Simulation summary

When NaPb₆Sn (space group P4/mmm, #123) is calculated with r2SCAN+rVV10, the theoretical VBM–CBM gap is 0.00 eV.

We ran r2SCAN+rVV10 on NaZr₂H₃O₃ (space group R3m, #160) and found that its theoretical VBM–CBM gap is 2.47 eV.

When SrSnO₃ (space group Imma, #74) is calculated with r²SCAN, the theoretical VBM–CBM gap is 2.55 eV. In the lab, SrSnO3 (perovskite, Pnma) shows an optical gap of 4.06 eV.

We ran HSE on Hg₂NbOF₅ (space group P1, #1) and found that its theoretical VBM–CBM gap is 4.14 eV.

When Tl₂SiSe₃ (space group P-1, #2) is calculated with HSE, the theoretical VBM–CBM gap is 2.04 eV. In experiments on Tl2SiSe3 (phase not stated), the band gap is 2.1 eV.

We ran r²SCAN on NdP (space group Fm-3m) (remark: 4f levels left out) and found that its theoretical VBM–CBM gap is 0.00 eV.

We ran r²SCAN on YCdSi (space group P-6m2, #187) and found that its theoretical VBM–CBM gap is 0.00 eV.

We ran G0W0 with spin-orbit coupling on rhombohedral RbGeBr3 (space group R3m) and found that its theoretical VBM–CBM gap is 2.69 eV. Measurements on RbGeBr3 (perovskite) find a band gap of 2.74 eV.

We ran HSE on ZnGaBS₄ (space group I-4, #82) and found that its theoretical VBM–CBM gap is 3.74 eV.

We ran HSE on Li₂CrO₃ (space group C2/m, #12) and found that its theoretical VBM–CBM gap is 2.56 eV.

We ran HSE on Cs₃Sn₂Br₉ (space group P3m1, #156) and found that its theoretical VBM–CBM gap is 1.21 eV.

When CaNd₃ON₃ (space group P4/mmm, #123) is calculated with GGA-PBE (remark: 4f levels left out), the theoretical VBM–CBM gap is 0.00 eV.

When PaO(IO4) (space group P21) is calculated with r²SCAN, the theoretical VBM–CBM gap is 2.99 eV.

We ran GGA-PBE on LaMn₂B₆ (space group Immm, #71) and found that its theoretical VBM–CBM gap is 0.00 eV.

When ZrTiAs (space group I4/mmm) is calculated with r2SCAN+rVV10, the theoretical VBM–CBM gap is 0.00 eV.

When KNa(NO₂)₂ (space group Fddd, #70) is calculated with r²SCAN, the theoretical VBM–CBM gap is 2.94 eV.